Computed values

MoF₆(ads) → MoF₅(ads) + F(ads) on tetragonal MoSi₂(112) (Si termination, F precoverage 7.3 nm⁻²), 1.24 nm² cell; rev-vdW-DF2 (remark: the surface itself rearranges; the layer rearranges into a higher form than its reference, and a lower one may exist; may include a further rebuilding of the surface; the saddle is mainly another motion than the bond's breaking); Mo–F distance in the transition state, breaking bond: 3.20 Å; rigid-slab imaginary frequency at the first-order saddle point, given as a positive number: 30 cm^-1; transition-state net Bader charge of the adsorbate: -1.50 e; ZPE(TS) − ZPE(reactant state): 0.00 eV
bond-breaking step MoF₆* → MoF₅* + F* on oxygen-precovered molybdenum (321), 10.8 O nm⁻², 1.11 nm² cell; rev-vdW-DF2 (remark: the layer rearranges into a higher form than its reference, and a lower one may exist; further bonds break past the saddle); Mo–F distance in the transition state, breaking bond: 2.86 Å; rigid-slab imaginary frequency at the first-order saddle point, given as a positive number: 59 cm^-1; transition-state net Bader charge of the adsorbate: -1.47 e; ZPE(TS) − ZPE(reactant state): 0.00 eV